Calculated properties

Formula & Case & Method & Remark & Stable charge across the gap of monolayer WSe2 [e] \\
\hline
interstitially incorporated H close to where an amorphous HfO$_{2}$ film meets a single layer of WSe$_{2}$ & 5.6 Å into the amorphous HfO2 from interface 2, bonded to 1 O at charge +1, bonded to 3 Hf at charge -1 & TASK & one site in one model; shallow levels aren't counted & 1 \\